Computed values

## gaseous IrOCl, name: chlorooxoiridium
B2GP-PLYP-D3(BJ)//ωB97X-D3(BJ) results
electronic energy of the triplet relative to the singlet: 0.62 eV

## a-Ga-Zn-O (cation ratio Ga:Zn = 1:2), Zn atom (with a share of the trapped electrons; neighbours O at 1.98, 2.04 and 2.05 Å; nearest metal Ga at 2.38 Å; 3.55 Å from the defect) at interstitial H (charge -1; as a hydroxyl; nearest metals Zn at 2.4 Å, Ga at 2.5 Å, Zn at 2.5 Å, Zn at 2.5 Å and Ga at 3.0 Å)
LAK ΔSCF on r²SCAN geometries results
remark: not checked against measurements; a learned potential made the glass; metals trap two of the electrons, and in HSE06 such forms are almost never as stable as charge +1; without the cell's charged background, about 0.2 eV higher per unit of positive charge
core-level Zn 2p binding-energy shift (relative to its element's mean in the defect-free film): -0.48 eV

## gas-phase dissociation Se(OH)(OEt) → Se(OEt) + OH
r²SCAN-D4//ωB97X-D3(BJ) results
remark: not checked against measurements
bond dissociation energy at 0 K: 2.78 eV

## acid attack by aqueous H3O⁺ on the silicon nitride model cluster Si(NHSiH3)(OH)2-NHSiH3 with hydrolysis of its Si–N bond, 3 further explicit waters, etchant at 1 mol/L, associative path
LC-ωPBE-D3(BJ)/SMD//B3LYP-D4 results
remark: this method missed its lab check; the change with temperature is unreliable; ωB97M-V's Si-N barriers are far below those from measured etch rates
log10 of the Eyring rate per bond in s⁻¹ (80 °C, 1 mol/L of etchant): 4.3
log10 of the Eyring rate per bond in s⁻¹ (160 °C, 1 mol/L of etchant): 3.6

## rutile GeO2 [P42/mnm]
PBEsol (partly with r²SCAN force constants) + 3- and 4-phonon and isotope scattering results
remark: not checked against measurements
mean phonon scattering rate at 300 K (1.5 THz): 16 ns⁻¹
mean phonon scattering rate at 300 K (2 THz): 29 ns⁻¹
mean phonon scattering rate at 300 K (3 THz): 55 ns⁻¹
mean phonon scattering rate at 300 K (4 THz): 95 ns⁻¹
mean phonon scattering rate at 300 K (6 THz): 220 ns⁻¹
mean phonon scattering rate at 300 K (8 THz): 240 ns⁻¹

## non-crystalline Al2O3, reaction Al-O + H2 → Al-H + H-O of one molecule with one Al-O bond, mean over 3 typical bonds
PBE0-D3(BJ) on r²SCAN+rVV10 geometries results
remark: the same calculation in r2SCAN+rVV10 missed its lab check on reaction energies; a learned potential made the glass; the search is unsure in glasses with a metal; many such bonds gave no path; at some sites the attacked bond doesn't fully break
reaction energy (from the free gas and the empty glass, negative if favourable): 1.63 eV

## wurtzite GaN with Y on 8.33% of the cation sites, (0001) film at 0% biaxial strain, one quasi-random Ga44Y4N48 cell
DFT-LDA results
remark: not checked against measurements
electromechanical coupling kt²: 3.8 %

## a-SiO2 with a surface OH coverage of 4.1 per nm², reaction O-H* + MoO2Cl2 → O-MoO2Cl* + HCl at a full inhibitor layer of trimethoxy(phenyl)silane (bound by SiPh(OMe)3 + H* → SiC8H11O2* + CH4O; 2.1 per nm²), 1.45 nm² cell, gas at 10 Pa
transition-state theory on optB88-vdW//r²SCAN+rVV10 results
remark: not checked against measurements; one patch of a glass that a learned potential made; the slab has a lower form; with estimated vibrations
Arrhenius activation energy of the reaction from the adsorbed state (400 °C): 0.47 eV
log10 of the rate constant of the reaction from the adsorbed state in s⁻¹ (400 °C): 9.7
log10 of the reverse rate constant in s⁻¹ (400 °C): 10.7
log10 of the reaction probability per collision (400 °C): -3.4

## three-coordinated Si defect (2 × Si, 1 × O neighbors) near the interface of Si(001) with a SiO2/HfO2 stack, SiO2 next to the Si, 0.5 Å into the Si from interface 4, the lower (001) face of Si against SiO2, total charge 0, reaction: Si-H + NH3 → Si-NH2 + H2
HISS + transition-state theory with a kT/h prefactor results
remark: one path at one site in one model; the products have a lower arrangement; not checked against measurements
log10 of the zero-point-corrected reverse rate per second (at 125 °C): -1.6
log10 of the zero-point-corrected reverse rate per second (at 400 °C): 4.6

## OH-terminated m-HfO2(-111) (terminal OH: 2.3 nm⁻², bridging OH: 2.3 nm⁻²), surface O atom (bonded to Hf, and to Hf of the adsorbate; accepting an H bond from O; level with the adsorbate-free surface's top heavy atom) beside the adsorbed product of the step O-Hf(NMe2)3* → O-Hf(NMe2)(NMeCH2)* + HNMe2 (earlier: Hf(NMe2)4 binds at O-H and loses NMe2 as HNMe2), coverage 0.76 per nm²
PBEsol ΔSCF on r²SCAN+rVV10 geometries results
remark: its lab check passed, but had no case like this; the product may have lower forms
core-level O 1s binding energy (from the vacuum level of the adsorbate-free surface, calibrated to one measured line): 535.15 eV
core-level O 1s binding-energy shift (relative to the substrate's own line): -0.20 eV

## beta-N4Si3 [P63/m], Si_i defect, net spin 1 μB at charge +3 and 0 μB at charge +2, in a metastable form at charge +2
DD-r²SCAN results
transition level above valence band (+3/+2): 0.93 eV
transition level below conduction band (+3/+2): 6.02 eV

## pristine Ru(0001), C atom (in C4H4S; bonded to H and C, and to 3 Ru of the surface) of reacted thiophene (rearranged), coverage 0.99 per nm²
PBEsol ΔSCF on r²SCAN+rVV10 geometries results
remark: not checked against measurements; other products may be lower
core-level C 1s binding-energy shift (relative to C bonded to H, C and S in gaseous thiophene, after adding the adsorbate-free surface's work function): -1.31 eV

## homonuclear pair of neutral krypton atoms in isolation, lowest electronic state found, relative to the separate atoms
scalar-relativistic Hartree-Fock results
remark: the same calculation in r2SCAN missed its lab check on noble gases' repulsion below 80 eV
interaction energy (0.3 Å apart): 8308.0 eV
interaction energy (0.35 Å apart): 5637.0 eV
interaction energy (0.4 Å apart): 3908.5 eV
interaction energy (0.45 Å apart): 2804.5 eV
interaction energy (0.5 Å apart): 2089.2 eV
interaction energy (0.6 Å apart): 1153.1 eV

## reaction CH2CHC(a) → CHCHC(a) + H(a) on Al-terminated γ-TiAl(110)
optB88-vdW//rev-vdW-DF2 results
remark: the same calculation in rev-vdW-DF2 missed its lab check
activation barrier from the adsorbed reactant: 0.76 eV

## Al3Sc [Pm-3m], C trapped at a vacancy of Al, C next to 3 Al and 2 Sc, including the vacancy's formation, C taken from CH4 with release of H2, removed Al referred to the pure element
RPBE on rescaled r²SCAN geometries results
remark: not checked against measurements
solution energy (without zero-point energy): 3.66 eV
solution energy (with zero-point energy from r2SCAN): 3.12 eV

## S substituting for Si at the coincidence interface of tetragonal WSi2(110) with Ta-terminated WC-type TaN(0001), substituting on the most compressed Si site, one solute atom per 0.71 nm², matched at 4:9 surface cells, rotated by 0.2°, TaN strained by 3.1% and 2.3%
r2SCAN meta-GGA results
remark: not checked against measurements; an idealized interface, with no sites tried inside the TaN
segregation energy from a substitutional site in bulk WSi2 (negative if bound): -0.40 eV